Lu2Se3 (lutetium selenide) [C2/c, no. 15] was studied in DFT-r2SCAN, where its energy relative to the R-3c structure equals -4.31 meV/atom.